DFT results

Crystal; Space group; System; Method; Remark; Result
CaF2; -; slab model of the (111) surface, thickness ≈ 13 Å, Cl substituted for the outermost F; HSE06@PBE; -; theoretical minimum vertical band gap 6.815 eV
triclinic ordered In0.5Ga0.5Sb; P1, No. 1; Hg atom occupying an In lattice site (site 1 of 3), 1 in every 6 substituted; PET-OMAD-S (machine-learned potential); -; energy of substitution 0.60 eV
rhombohedral PtAgCu3; R3m, No. 160; (11-20) face, 8.2 Å slab; r²SCAN; doubtful; DOS near E_F (about ±0.2 eV) 0.431 states/eV per atom
tetragonal PtPdSi; I-4m2, No. 119; -; PBEsol; -; "a-axis length 4.017 Å; length of lattice vector c 5.639 Å"
monoclinic ordered Ge0.3Si0.7; Cm, No. 8; C atom occupying a Ge lattice site (site 2 of 2), 1 in every 9 substituted; PBE; -; "a-axis length 6.681 Å; cell length b 19.31 Å; length of lattice vector c 3.861 Å; average bond length at the dopant site (4 nearest neighbors) 2.007 Å; per-atom volume change ΔV/V_0 -4.578 %"
trigonal ordered WS0.25Se1.75; P3m1, No. 156; Ga atom occupying a W lattice site (site 1 of 4), 1 in every 12 substituted; PBE+D3(BJ); doubtful; "total magnetic moment per cell 0.052 μ_B; largest atomic spin magnetic moment 0.011 μ_B"
monoclinic ordered TiGe0.5Si1.5; C2, No. 5; (100) face, 4.2 Å slab; PBEsol; -; "average nearest-neighbour interatomic distance 2.460 Å; film thickness (nucleus to nucleus) 2.440 Å; minimum nearest-neighbour distance 2.405 Å"
NaH; I4/mmm; neutral O interstitial, under +1% of biaxial strain in the (001) plane, 32-atom cell, H-rich; SevenNet-l3i5+D3(BJ) (machine-learned potential); -; E_form -3.28 eV
monoclinic InGaAlN3; Cm, No. 8; Zr atom occupying an In lattice site (site 2 of 2), 1 in every 6 substituted; MACE-MPA-0+D3(BJ) (machine-learned potential); -; energy of substitution -2.75 eV
tetragonal LaSbTe; P4/nmm, No. 129; (100) face, 10.9 Å slab; PBEsol; -; DOS near E_F (about ±0.2 eV) 0.447 states/eV per atom
cubic MgAgSb; F-43m, No. 216; (110) face, 9.2 Å slab; PBEsol; -; "average nearest-neighbour interatomic distance 2.744 Å; film thickness (nucleus to nucleus) 6.995 Å; minimum nearest-neighbour distance 2.659 Å"
tetragonal FeCoTe2; P-4m2, No. 115; -; rev-vdW-DF2; without LO-TO splitting; top zone-centre optical mode 290 cm⁻¹